Q: What does r2SCAN give for Ba2CoNi4Ge4 (C2/m, no. 12)?
A: The crystal density is 6.70 g/cm^3, the energy relative to competing phases is 41 meV atom⁻¹, the cohesive energy Ec is 4.32 eV/atom and the DOS at the Fermi level is 0.54 per eV per atom.